Computed values

According to MACE-MPA-0 (machine-learned potential), tetragonal Ti<sub>3</sub>Mn<sub>2</sub>Fe (P4/mmm) has a Voigt–Reuss–Hill shear modulus of 81.68 GPa, an E<sub>Hill</sub> of 212.1 GPa, an elastic constant C<sub>11</sub> of 335.9 GPa, an elastic constant C<sub>12</sub> of 96.61 GPa, an elastic constant C<sub>13</sub> of 94.10 GPa and an elastic constant C<sub>33</sub> of 333.0 GPa.
According to rVV10, monoclinic Pb<sub>2</sub>ZnO<sub>2</sub>I<sub>2</sub> (C2/m) has a lowest zone-center optical phonon frequency (negative if imaginary) of 49.88 cm^-1.